DFT results

gas-phase dissociation InMe2(SiH3)⁻ → InMe2 + SiH3⁻
functional: ωB97M-V//ωB97X-D3(BJ)
remark: not checked against measurements
energy of dissociation at 0 K: 1.90 eV